First-principles data

Q: What does r²SCAN give for CoMo5V6 (Immm, #71)?
A: The (ρλ)_max (worst transport axis) is 10.6 ×10⁻¹⁶ Ω m² and the current spin polarization is -22 %.

Q: What does r²SCAN give for Sc8As3NS3 (R-3m)?
A: The (ρλ)_max (worst transport axis) is 23.4 ×10⁻¹⁶ Ω m².